First-principles data

Mg6GaO8 [Fm-3m], neutral Mg vacancy (V(Mg)), 30-atom cell; hybrid DFT (HSE06); density of states within about 0.4 eV of the Fermi level 0.505 states/eV per atom
LaRu2GeN [Cmcm], neutral Ge vacancy (V(Ge)), 30-atom cell; DFT (r2SCAN); density of states within about 0.4 eV of the Fermi level 0.598 states/eV per atom
CsKIn2Pb2 [P4mm], neutral Cs-on-K antisite (Cs(K)), 24-atom cell; DFT (r2SCAN) (remark: doubtful); density of states within about 0.4 eV of the Fermi level 0.192 states/eV per atom
ZrFe6P4 [P-6m2], neutral P vacancy (6-fold site), 33-atom cell; DFT-LDA; density of states within about 0.4 eV of the Fermi level 0.938 states/eV per atom; spin polarisation near the Fermi level -8.46 %; net spin moment of the cell 3.006 μB; largest spin moment on one atom 0.991 μB
Mg4IrNiIn2 [P-6m2], Cd atom occupying a Mg lattice site (Cd(Mg)) (next to 3 In, 3 Ir, 4 Mg and 1 Ni), 1 in 16; rMS-RPBEl; density of states within about 0.4 eV of the Fermi level 0.455 states/eV per atom
Au5SiSb [P4/mmm], In atom occupying an Au lattice site (In(Au)) (12-fold site), 1 in 20; DFT (PBEsol); density of states within about 0.4 eV of the Fermi level 0.269 states/eV per atom
alpha-MoB2 [P6/mmm], Se substituting for B, 12.5% Se; vdW-DF-C09; density of states within about 0.4 eV of the Fermi level 0.349 states/eV per atom
WFe4Zn [F-43m], Mn atom occupying a Fe lattice site (Mn(Fe)), 1 in 16; DFT (r2SCAN); density of states within about 0.4 eV of the Fermi level 0.593 states/eV per atom; spin polarisation near the Fermi level 18.09 %; net spin moment of the cell 29.97 μB; largest spin moment on one atom 2.302 μB
ScZrZn2 [P4/mmm], neutral Zn-on-Zr antisite (Zn(Zr)), 32-atom cell; hybrid DFT (HSE06); density of states within about 0.4 eV of the Fermi level 0.520 states/eV per atom
Y2IrRh [Fm-3m], Au atom occupying an Ir lattice site (Au(Ir)), 1 in 8; vdW-DF2; density of states within about 0.4 eV of the Fermi level 0.487 states/eV per atom
alpha-dicobalt silicide, Zn atom occupying a Co lattice site (Zn(Co)) (site 2 of 2), 1 in 16; DFT (PBEsol); density of states within about 0.4 eV of the Fermi level 0.901 states/eV per atom; spin polarisation near the Fermi level -8.26 %; net spin moment of the cell 3.706 μB; largest spin moment on one atom 0.365 μB
NbVAl2 [P4/mmm]; r2SCAN+SOC; density of states within about 0.4 eV of the Fermi level 0.617 states/eV per atom
TiWCo3Pt3 [P-4m2]; DFT (PBEsol); density of states within about 0.4 eV of the Fermi level 0.946 states/eV per atom; spin polarisation near the Fermi level -38.64 %; largest spin moment on one atom 1.420 μB
LaFe2Ga9 [P6/mmm], neutral Fe vacancy, 24-atom cell; hybrid DFT (HSE06); density of states within about 0.4 eV of the Fermi level 0.267 states/eV per atom
ZrNi4P2 [P42/mnm]; DFT (r2SCAN); density of states within about 0.4 eV of the Fermi level 0.677 states/eV per atom
C15 TiCr2, Sb atom occupying a Cr lattice site (Sb(Cr)), 1 in 16; DFT (r2SCAN); density of states within about 0.4 eV of the Fermi level 0.741 states/eV per atom